Calculated properties

## gas-phase dissociation GaCl(NEt2)⁺ → Ga(NEt2) + Cl⁺
ωB97M-V//ωB97X-D3(BJ) results
remark: not checked against measurements; the ion is at best metastable
dissociation energy at 0 K: 8.74 eV

## the gas-phase dissociation BMe2(NEtMe)⁺ → BMe2⁺ + NEtMe
ωB97M-V//ωB97X-D3(BJ) results
remark: not checked against measurements
dissociation energy at 0 K: 2.87 eV

## the gas-phase dissociation Re(O)Me⁻ → ReMe + O⁻
ωB97M-V//ωB97X-D3(BJ) results
remark: not checked against measurements; includes a large, rough spin-orbit shift; a ground state's spin is unsure
dissociation energy at 0 K: 5.94 eV

## Mo(C<sub>2</sub>H<sub>4</sub>)⁻(g) → Mo⁻(g) + C<sub>2</sub>H<sub>4</sub>(g)
ωB97M-V//ωB97X-D3(BJ) results
remark: not checked against measurements; a ground state's spin is unsure; spin-contaminated
dissociation energy at 0 K: 0.65 eV

## gas-phase dissociation ZrMe4⁻ → ZrMe3 + CH3⁻
ωB97M-V//ωB97X-D3(BJ) results
remark: not checked against measurements
dissociation energy at 0 K: 3.24 eV

## the gas-phase dissociation GeMe3(OSiMe3)⁺ → GeMe3 + OSiMe3⁺ (rearranged)
ωB97M-V//ωB97X-D3(BJ) results
remark: not checked against measurements
dissociation energy at 0 K: 1.93 eV

## the gas-phase dissociation C2F5⁺ → CF3CF + F⁺, parent molecule: pentafluoroethyl radical
ωB97M-V//ωB97X-D3(BJ) results
remark: not checked against measurements
dissociation energy at 0 K: 13.01 eV

## gas-phase dissociation Ir(iPr-amd)(CO)2⁺ → Ir(iPr-amd)(CO)⁺ + CO, iPr-amd: N,N'-diisopropylacetamidinato
ωB97M-V//ωB97X-D3(BJ) results
remark: not checked against measurements
dissociation energy at 0 K: 2.15 eV

## anion dissociation (RhH(OAc)<sub>2</sub>⁻ → Rh(OAc)<sub>2</sub>⁻ + H, gas phase)
ωB97M-V//ωB97X-D3(BJ) results
remark: not checked against measurements
dissociation energy at 0 K: 2.44 eV

## breakup of the free negative ion RhF(NH<sub>2</sub>)⁻ into Rh(NH<sub>2</sub>) and F⁻ fragments
ωB97M-V//ωB97X-D3(BJ) results
remark: not checked against measurements
dissociation energy at 0 K: 2.82 eV

## the gas-phase dissociation ZrClBr⁺ → ZrCl + Br⁺
ωB97M-V//ωB97X-D3(BJ) results
remark: not checked against measurements; a ground state's spin is unsure
dissociation energy at 0 K: 9.16 eV

## gas-phase dissociation Mo(PhEt)(CO)3⁺ → Mo(PhEt)(CO)2 + CO⁺, PhEt: ethylbenzene
ωB97M-V//ωB97X-D3(BJ) results
remark: not checked against measurements
dissociation energy at 0 K: 9.47 eV

## the gas-phase dissociation HfCl3(NC4H8)⁻ → HfCl3⁻ + NC4H8, ligand: pyrrolidino
ωB97M-V//ωB97X-D3(BJ) results
remark: not checked against measurements
dissociation energy at 0 K: 3.45 eV

## gas-phase dissociation CrF5⁺ (in loosely held pieces) → CrF4⁺ + F
ωB97M-V//ωB97X-D3(BJ) results
remark: not checked against measurements; a ground state's spin is unsure; spin-contaminated
dissociation energy at 0 K: 0.15 eV

## gas-phase dissociation Si(OH)(OtBu)⁺ → Si(OH)⁺ + OtBu
ωB97M-V//ωB97X-D3(BJ) results
remark: not checked against measurements
dissociation energy at 0 K: 2.87 eV

## gas-phase dissociation nPr⁺ (rearranged) → CH3CH2CH⁺ (rearranged) + H, parent molecule: propyl radical
ωB97M-V//ωB97X-D3(BJ) results
remark: not checked against measurements
dissociation energy at 0 K: 3.74 eV

## breakup of the free negative ion GaCl<sub>2</sub>(OSiH<sub>3</sub>)⁻ into GaCl(OSiH<sub>3</sub>) and Cl⁻ fragments
ωB97M-V//ωB97X-D3(BJ) results
remark: not checked against measurements
dissociation energy at 0 K: 2.38 eV

## the gas-phase dissociation RuCl3(OH)⁺ → RuCl2(OH)⁺ + Cl
ωB97M-V//ωB97X-D3(BJ) results
remark: not checked against measurements
dissociation energy at 0 K: 2.13 eV

## gas-phase dissociation AlCl2(OPh)⁻ → AlCl2 + OPh⁻
ωB97M-V//ωB97X-D3(BJ) results
remark: not checked against measurements
dissociation energy at 0 K: 3.09 eV

## gas-phase dissociation InHMeCl⁺ → InHCl⁺ + CH3
ωB97M-V//ωB97X-D3(BJ) results
remark: not checked against measurements
dissociation energy at 0 K: 0.78 eV

## fragmentation pathway [MoClBr<sub>2</sub>]⁺ → MoBr<sub>2</sub> + [Cl]⁺ (gas phase)
ωB97M-V//ωB97X-D3(BJ) results
remark: not checked against measurements
dissociation energy at 0 K: 7.96 eV

## gas-phase elimination of the OH⁻ anion from WCl<sub>5</sub>(OH)⁻ to leave WCl<sub>5</sub>
ωB97M-V//ωB97X-D3(BJ) results
remark: not checked against measurements; far from the other functionals
dissociation energy at 0 K: 5.18 eV

## gas-phase dissociation Si(iPr)Cl2⁺ → Si(iPr)Cl⁺ + Cl
ωB97M-V//ωB97X-D3(BJ) results
remark: not checked against measurements
dissociation energy at 0 K: 4.51 eV

## fragmentation pathway [IrO<sub>2</sub>F<sub>2</sub>]⁺ → IrO<sub>2</sub>F + [F]⁺ (gas phase)
ωB97M-V//ωB97X-D3(BJ) results
remark: not checked against measurements; unsure, as CCSD(T) disagrees
dissociation energy at 0 K: 8.65 eV

## reaction MnH(CO)4⁺(g) → Mn(CO)4(g) + H⁺(g)
ωB97M-V//ωB97X-D3(BJ) results
remark: not checked against measurements; far from the other functionals; a ground state's spin is unsure
dissociation energy at 0 K: 8.68 eV

## gas-phase fragmentation of the rearranged FeI<sub>2</sub>(CO)<sub>4</sub>⁺ cation to I⁺ and neutral FeI(CO)<sub>4</sub>
ωB97M-V//ωB97X-D3(BJ) results
remark: not checked against measurements; includes a large, rough spin-orbit shift
dissociation energy at 0 K: 3.87 eV

## gas-phase dissociation c-C5HF7⁺ → C5F7⁺ (SMILES FC1=[C]C(F)(F)C(F)(F)C1(F)F) (rearranged) + H, parent molecule: 1,3,3,4,4,5,5-heptafluorocyclopentene
ωB97M-V//ωB97X-D3(BJ) results
remark: not checked against measurements
dissociation energy at 0 K: 1.85 eV

## the gas-phase dissociation HfI(NMe2)⁺ → Hf(NMe2) + I⁺
ωB97M-V//ωB97X-D3(BJ) results
remark: not checked against measurements; includes a large, rough spin-orbit shift
dissociation energy at 0 K: 7.33 eV

## anion dissociation (IrF<sub>2</sub>⁻ → IrF⁻ + F, gas phase)
ωB97M-V//ωB97X-D3(BJ) results
remark: not checked against measurements
dissociation energy at 0 K: 5.81 eV

## gas-phase dissociation GaMe(CF3)⁺ → GaMe + CF3⁺
ωB97M-V//ωB97X-D3(BJ) results
remark: not checked against measurements
dissociation energy at 0 K: 3.36 eV

## gas-phase dissociation Sc(vinyl)Cl2⁺ (rearranged) → Sc(vinyl)Cl⁺ + Cl
ωB97M-V//ωB97X-D3(BJ) results
remark: not checked against measurements
dissociation energy at 0 K: 2.48 eV

## gas-phase dissociation TiCl3(OEt)⁺ → TiCl3⁺ + OEt
ωB97M-V//ωB97X-D3(BJ) results
remark: not checked against measurements; a structure keeps a stray imaginary mode; the ion is at best metastable
dissociation energy at 0 K: 2.64 eV